Calculated properties

We ran RPBE//r2SCAN+rVV10 on the etch step (*Si)SiF3 + F2(g) → *SiF + SiF4(g) (F2 breaking the last Si-Si back bond; once the site has reacted with 2 F2) on mono-F-terminated Si(111), one F per top-layer Si (simulation cell with a 1.15 nm² cross-section parallel to the surface) (remark: not checked against measurements; a better way to the gas may need less; an adsorbed atom starts beneath the surface; other bonds change too; the product probably lies well above its usual form) and found that its energy of the desorbed gaseous product relative to its adsorbed state is -0.28 eV. When the etch step *Hf + *OH + HCl(g) → *Hf-Cl + H2O(g) (HCl turning OH into H2O) on hydroxylated m-HfO$_{2}$(-111) with 2.3 terminal and 2.3 bridging OH/nm² (simulation cell with a 1.31 nm² cross-section parallel to the surface) is calculated with RPBE//r2SCAN+rVV10 (remark: not checked against measurements; a better way to the gas may need less; other bonds change too), the energy of the desorbed gaseous product relative to its adsorbed state is 2.05 eV. When the etch step (*Ge)2(*SiH)GeH + Br(g) → (*Ge)2(*SiH)Ge• + HBr(g) (Br• taking H) on H-terminated Si$_{0.5}$Ge$_{0.5}$(100)-(2×1) with one H per dimer atom (computational cell spanning 1.22 nm² in the surface plane) is calculated with r2SCAN+rVV10 (remark: not checked against measurements; one random arrangement of the alloy), the energy required to desorb the volatile reaction product is 0.28 eV. We ran r2SCAN+rVV10 on the reaction Y-O-H* + Hf(NMe2)4 → Y-O-Hf(NMe2)3* + HNMe2 (next cycle's ligand exchange; following O-H* + YCp3 → O-Y(C5H5)2* + CpH and then O-Y(C5H5)2* + H2O → O-Y(C5H5)(OH)* + CpH and then O-Y(C5H5)(OH)* + H2O → O-Y(OH)2* + CpH; the grafted Y is bonded to three O and one OH of the surface) on low-cristobalite SiO$_{2}$(101) with 4.9 single silanol groups per square nanometre (cell cross-section 1.63 nm² parallel to the surface) (remark: not checked against measurements; a surface group had already gained or lost an atom, unlike in the equation; includes a rearrangement after desorption; other bonds change too; the reference surface relaxed to a lower form; the starting fragment isn't quite the equation's) and found that its energy needed to release the adsorbed product into the gas phase is -0.52 eV. We ran RPBE//r2SCAN+rVV10 on the reaction O-H* + Ru(EtCp)(dmpd) → O-Ru(EtCp)* + Hdmpd (first ligand exchange; dmpd = 2,4-dimethylpentadienyl) on hydroxylated α-Al$_{2}$O$_{3}$(0001) with 15.3 bridging OH/nm² (cell cross-section 1.37 nm² parallel to the surface) (remark: not checked against measurements; includes a rearrangement after desorption) and found that its energy needed to release the adsorbed product into the gas phase is -1.81 eV. When the reaction O-H* + AlMe2Cl → O-AlMeCl* + CH4 (first ligand exchange) on amorphous Ta2O5 with 4.7 OH per nm² (1.27 nm² cell) is calculated with RPBE//r2SCAN+rVV10 (remark: not checked against measurements; includes a rearrangement after desorption; one patch of a glass that a learned potential made), the energy needed to release the adsorbed product into the gas phase is -0.79 eV. We ran RPBE//r2SCAN+rVV10 on the etch step *NiCl + *Cl → NiCl2(g) (the Ni is an adatom, and takes Cl from the terrace) on NiAl(110) bearing 1.1 Cl per nm² on the terrace (simulation cell with a 0.92 nm² cross-section parallel to the surface) (remark: not checked against measurements; a structure isn't fully relaxed; the open-shell product is less sure) and found that its energy of the desorbed gaseous product relative to its adsorbed state is 1.81 eV. We ran r2SCAN+rVV10 on the reaction N-Ti(NMe2)3* + NH3 → N-Ti(NH2)(NMe2)2* + HNMe2 (co-reactant's ligand exchange; following N-H* + Ti(NMe2)4 → N-Ti(NMe2)3* + HNMe2; the grafted Ti is bonded to one NH of the surface) on β-Si$_{3}$N$_{4}$(0001) terminated with 6.0 NH$_{2}$ and 6.0 NH groups per nm² (cell cross-section 1.50 nm² parallel to the surface) (remark: not checked against measurements; includes a rearrangement after desorption) and found that its energy needed to release the adsorbed product into the gas phase is -0.18 eV. We ran rev-vdW-DF2//r2SCAN+rVV10 on the etch step *NbO + *F → NbOF(g) (the Nb is an adatom, and takes F from the terrace) on Nb(110) at a terrace loading of 7.3 F/nm² (simulation cell with a 1.23 nm² cross-section parallel to the surface) (remark: not checked against measurements; the open-shell product is less sure) and found that its energy of the desorbed gaseous product relative to its adsorbed state is 4.62 eV and its product desorption energy from the most stable adsorption geometry found is 4.93 eV.